Computed values

Within HSE06, Ag₂ZnHfTe₄ (P4̄2m) is found to have a computed direct band gap of 2.57 eV.

Within HSE06, Sr₂Ge₅S₁₂ (P1) is found to have a computed direct band gap of 2.41 eV.